DFT results

[DFT-r2SCAN] hexagonal YNi3B2 (No. 191): Y 4d partial density of states at the Fermi level per eV per Y atom = 0.49, Ni 3d partial density of states at the Fermi level per eV per Ni atom = 0.70, B 2p partial density of states at the Fermi level per eV per B atom = 0.38